Simulation summary

Calculations on I2O4Pb3Se (Amm2, orthorhombic) with SevenNet-0 (machine-learned potential) yield a shear modulus (Hill average) of 11.18 GPa, a Young's modulus (Hill average) of 29.14 GPa, a Poisson's ratio (Hill average) of 0.304, a longitudinal speed of sound in a polycrystal of 2.331 km/s, a transverse speed of sound in a polycrystal of 1.238 km/s and an elastic Debye temperature of 144.4 K. Calculations on tetragonal scheelite BiVO4 (I41/a) with HSE06 hybrid DFT yield a calculated smallest direct gap of 3.370 eV.